compound	symmetry	case	functional	volume per atom [Å3/atom]
InAlN2	P-4m2	at 3 GPa	PBEsol+D3	12.5
In2Ga2P3Bi	R3m	-	r2SCAN meta-GGA	25.8
YTiN2	R-3m	-	r2SCAN meta-GGA	11.7
AgAlSeS	#24	-	PET-OMAD-S (machine-learned potential)	22.3